Computed values

LDA run on MnFeCo2Ni6 (space group Pm, no. 6) finished: calculated energy gap = 0.0 eV
HSE run on Lu2Hf2O5Se2 (space group I4/mmm, no. 139), at the lattice parameters of La2Hf2O5Se2 finished: calculated energy gap = 3.2 eV